First-principles data

NbOCl2 (space group C2), gap: HSE06, wavelength: 420, thickness: 500 | r2SCAN+rVV10 with independent particles and HSE06's gap, where absorption reaches 1 per μm (remark: by direct transitions alone, 0.20 eV above the indirect gap) | absorption onset (α = 1 μm⁻¹): 2.05 eV
BaCaSn (space group No. 62), gap: own, wavelength: 589, thickness: 500 | r2SCAN+rVV10 with independent particles and r2SCAN+rVV10's gap, where absorption reaches 1 per μm (remark: by direct transitions alone, 0.05 eV above the indirect gap) | absorption onset (α = 1 μm⁻¹): 0.53 eV
Na2TiO3 (space group P21/c), gap: G0W0, wavelength: 278, thickness: 500 | r2SCAN+rVV10 with independent particles and G0W0's gap, where absorption reaches 1 per μm | absorption onset (α = 1 μm⁻¹): 6.43 eV
Hg8Sb3O4F15 (space group P1) | r2SCAN with independent particles and HSE06's gap, where absorption reaches 1 per μm | absorption onset (α = 1 μm⁻¹): 3.37 eV
AlSF (space group No. 187), gap: HSE06, wavelength: 589, thickness: 500 | PBE with independent particles and HSE06's gap, where absorption reaches 1 per μm | absorption onset (α = 1 μm⁻¹): 4.60 eV
SrAsBr (space group No. 11), gap: HSE06, wavelength: 589, thickness: 500 | r2SCAN+rVV10 with independent particles and HSE06's gap, where absorption reaches 1 per μm (remark: 1.51 eV above the gap) | absorption onset (α = 1 μm⁻¹): 2.16 eV
K$_2$CdO$_2$ (space group No. 60) | r2SCAN with independent particles and HSE06's gap, where absorption reaches 1 per μm (remark: by direct transitions alone, 0.11 eV above the indirect gap) | absorption onset (α = 1 μm⁻¹): 2.84 eV
ZnSb2Br2 (space group R-3m) | r2SCAN with independent particles and rev-vdW-DF2's gap, where absorption reaches 1 per μm (remark: 1.00 eV above the gap) | absorption onset (α = 1 μm⁻¹): 1.07 eV
InSn$_2$SbO$_8$ (space group No. 12), gap: HSE06, wavelength: 589, thickness: 500 | r2SCAN with independent particles and HSE06's gap, where absorption reaches 1 per μm (remark: 0.69 eV above the gap) | absorption onset (α = 1 μm⁻¹): 3.49 eV
Ba$_3$CaMoO$_7$ (space group No. 10) | r2SCAN with independent particles and HSE06's gap, where absorption reaches 1 per μm (remark: 0.37 eV above the gap) | absorption onset (α = 1 μm⁻¹): 3.33 eV
Rb2TeI6 (space group Fm-3m) | r2SCAN+rVV10 with independent particles and r2SCAN+rVV10's gap, where absorption reaches 1 per μm (remark: by direct transitions alone, 0.39 eV above the indirect gap) | absorption onset (α = 1 μm⁻¹): 1.77 eV
Ag$_2$CdGeS$_4$ (space group No. 31) | an independent-particle absorption spectrum (r2SCAN, shifted to HSE06's gap) | absorption onset (α = 1 μm⁻¹): 1.94 eV | ε$_∞$ (IPA): 5.95 | independent-particle birefringence Δn in the long-wavelength limit: 0.075 | n(0) (IPA): 2.44 | spread of the absorption onset energy E$_{onset}$ between polarisations: 0.32 eV | calculated energy of the absorption threshold above the fundamental gap: 0.18 eV
LaAuOTe (space group No. 129) | r2SCAN with independent particles and r2SCAN's gap, where absorption reaches 1 per μm | absorption onset (α = 1 μm⁻¹): 1.36 eV
CaMg$_2$Sb$_2$ (space group No. 164) | r2SCAN with independent particles and HSE06's gap, where absorption reaches 1 per μm (remark: by direct transitions alone, 1.12 eV above the indirect gap) | absorption onset (α = 1 μm⁻¹): 2.47 eV
Sn$_2$BrF$_3$ (space group No. 198) | r2SCAN with independent particles and HSE06's gap, where absorption reaches 1 per μm (remark: by direct transitions alone, 0.03 eV above the indirect gap) | absorption onset (α = 1 μm⁻¹): 4.11 eV
CdP2 (space group Pna21) | r2SCAN with independent particles and r2SCAN's gap, where absorption reaches 1 per μm (remark: by direct transitions alone, 0.35 eV above the indirect gap) | absorption onset (α = 1 μm⁻¹): 1.98 eV
LiAlGe$_2$As$_4$ (space group No. 82) | r2SCAN+rVV10 with independent particles and HSE06's gap, where absorption reaches 1 per μm (remark: by direct transitions alone, 0.25 eV above the indirect gap) | absorption onset (α = 1 μm⁻¹): 1.57 eV
CdInGaS$_4$ (space group No. 160) | r2SCAN+rVV10 with independent particles and r2SCAN+rVV10's gap, where absorption reaches 1 per μm | absorption onset (α = 1 μm⁻¹): 1.75 eV
KSbBr4 (space group P2/c) | r2SCAN+rVV10 with independent particles and HSE06's gap, where absorption reaches 1 per μm (remark: by direct transitions alone, 0.17 eV above the indirect gap) | absorption onset (α = 1 μm⁻¹): 3.72 eV
TeI$_2$ (space group No. 12) | r2SCAN+rVV10 with independent particles and HSE06's gap, where absorption reaches 1 per μm | absorption onset (α = 1 μm⁻¹): 1.13 eV
KMg$_4$As$_3$ (space group No. 166), gap: HSE06, wavelength: 589, thickness: 500 | PBE with independent particles and HSE06's gap, where absorption reaches 1 per μm | absorption onset (α = 1 μm⁻¹): 1.51 eV
CsPdPtSe3 (space group C2/m), gap: own, wavelength: 589, thickness: 500 | r2SCAN+rVV10 with independent particles and r2SCAN+rVV10's gap, where absorption reaches 1 per μm | absorption onset (α = 1 μm⁻¹): 1.36 eV
Be7P2Se4 (space group P63/mmc) | r2SCAN+rVV10 with independent particles and HSE06's gap, where absorption reaches 1 per μm (remark: by direct transitions alone, 1.50 eV above the indirect gap) | absorption onset (α = 1 μm⁻¹): 3.65 eV
pyrargyrite Ag$_3$SbS$_3$ | r2SCAN with independent particles and HSE06's gap, where absorption reaches 1 per μm (remark: by direct transitions alone, 0.85 eV above the indirect gap) | absorption onset (α = 1 μm⁻¹): 2.50 eV
Hg$_2$Sb$_4$O$_5$Br$_4$ (space group No. 14) | r2SCAN with independent particles and HSE06's gap, where absorption reaches 1 per μm (remark: by direct transitions alone, 0.15 eV above the indirect gap) | absorption onset (α = 1 μm⁻¹): 3.49 eV
Cd$_2$OBr$_2$ (space group No. 156) | r2SCAN+rVV10 with independent particles and r2SCAN+rVV10's gap, where absorption reaches 1 per μm | absorption onset (α = 1 μm⁻¹): 2.01 eV
brannerite CdV$_2$O$_6$, gap: HSE06, wavelength: 589, thickness: 500 | r2SCAN with independent particles and HSE06's gap, where absorption reaches 1 per μm (remark: by direct transitions alone, 0.08 eV above the indirect gap) | absorption onset (α = 1 μm⁻¹): 3.77 eV
Sr$_6$N$_2$Te$_3$ (space group No. 139) | r2SCAN with independent particles and r2SCAN's gap, where absorption reaches 1 per μm | absorption onset (α = 1 μm⁻¹): 1.29 eV
RbScS$_2$ (space group No. 166) | r2SCAN+rVV10 with independent particles and HSE06's gap, where absorption reaches 1 per μm (remark: by direct transitions alone, 0.92 eV above the indirect gap) | absorption onset (α = 1 μm⁻¹): 3.69 eV
Tc2O5F4 (space group P-1) | r2SCAN+rVV10 with independent particles and HSE06's gap, where absorption reaches 1 per μm (remark: by direct transitions alone, 0.10 eV above the indirect gap) | absorption onset (α = 1 μm⁻¹): 3.49 eV
chalcopyrite-type LiPN$_2$ | r2SCAN with independent particles and HSE06's gap, where absorption reaches 1 per μm (remark: by direct transitions alone, 1.10 eV above the indirect gap) | absorption onset (α = 1 μm⁻¹): 6.24 eV
C$_3$N$_4$ (space group No. 187) | r2SCAN+rVV10 with independent particles and HSE06's gap, where absorption reaches 1 per μm (remark: 0.44 eV above the gap) | absorption onset (α = 1 μm⁻¹): 3.29 eV